Calculated properties

compound, space group, method, lattice constant a [Å], unit-cell parameter c [Å], mass per unit volume [g/cm^3], average nearest-neighbor distance ⟨d_NN⟩ [Å]
W2Mo, P-3m1, PBEsol, 4.451, 2.724, 16.47, 2.724